{"compound": "Ag4Al intermetallic", "space_group": "No. 198", "method": "r2SCAN", "ε_2 at 3 eV excluding the intraband (Drude) term": 7.5, "ε_2 at 5 eV excluding the intraband (Drude) term": 3.6}
{"compound": "gadolinium cobalt silicide (GdCoSi3)", "space_group": "No. 107", "method": "r2SCAN", "occupation n_5d per Gd atom": 2.4, "DOS-weighted average of E − E_F over occupied Gd 5d states [eV]": -3.62, "occupation n_4f per Gd atom": 7.1, "DOS-weighted average of E − E_F over occupied Gd 4f states [eV]": -5.20, "occupation n_3d per Co atom": 8.1, "DOS-weighted average of E − E_F over occupied Co 3d states [eV]": -2.32}